DFT results

the monoclinic AgOCN(001) surface (space group P21/m) (outermost layer O, subsurface C and N) was studied in r2SCAN+rVV10, where its surface energy γ equals 0.37 J m⁻².
Within r²SCAN, the tetragonal CrBaS2(001) surface (space group P4/nmm) (outermost layer S, subsurface Ba) is found to have a surface energy γ of 0.39 J m⁻².
Within r²SCAN, the orthorhombic ZnHg2S3(010) surface (space group Cmc21) (outermost layer S, subsurface Hg2ZnS2) is found to have a surface energy γ of 0.30 J m⁻².
The (10-10) surface of Na6MnO4 (space group P63mc) (ending in Na over 2 Na) was studied in r2SCAN+U, where its surface energy γ equals 0.50 J m⁻².
Within r²SCAN, the (001) surface of RbEr2Cu3S5 (space group Cmcm) (ending in half a plane of RbCuS over S) is found to have a surface energy γ of 0.54 J m⁻².
The (010) surface of Pt3V2S8 (space group Pbam) (ending in S over Pt and S) was studied in r²SCAN, where its surface energy γ equals 0.37 J m⁻².
Within r²SCAN, the orthorhombic Mn2MoB4(001) surface (space group Immm) (outermost layer Mn, subsurface B) is found to have a surface energy γ of 2.29 J m⁻².
Within r2SCAN+U, the rhombohedral MnSiF6(10-14) surface (space group R-3) (outermost layer F, subsurface F and MnSiF2) is found to have a surface energy γ of 0.76 J m⁻².